Calculated properties

Ge(100)-(2×1), with one H on each dimer atom, F atom (bonded to Ge of the surface; F-surface Ge 1.79 Å) of reacted XeF2 (split into Xe (with no bond to the surface) and 2 × F (on Ge)), coverage 0.78 per nm²
functional: r2SCAN ΔSCF on r2SCAN+rVV10 geometries
remark: not checked against measurements; other products may be lower
core-level F 1s binding-energy shift (relative to F bonded to Xe in gaseous XeF2): -2.17 eV
initial-state part of the F 1s shift (relative to F bonded to Xe in gaseous XeF2): -0.37 eV
final-state (screening) part of the F 1s shift (relative to F bonded to Xe in gaseous XeF2): -1.80 eV

amorphous HfO2 surface at a coverage of 6.7 F atoms per nm², F atom (bonded to Cl; F-Cl 1.65 Å) of intact adsorbed ClF3, areal coverage of 0.84 per square nanometer
functional: r2SCAN ΔSCF on r2SCAN+rVV10 geometries
remark: not checked against measurements; one small patch, and a learned potential made the glass; the surface is metastable, as it has a lower form; partly dissociated, with a bond stretched by over 18%; at best metastable, as a reacted form is lower; less sure, as electrons probably drifted into a level that the hole pulls down
core-level F 1s binding-energy shift (relative to F bonded to Cl in gaseous ClF3, 1.71 Å from its heavy neighbour): -0.85 eV
final-state (screening) part of the F 1s shift (relative to F bonded to Cl in gaseous ClF3, 1.71 Å from its heavy neighbour): -1.82 eV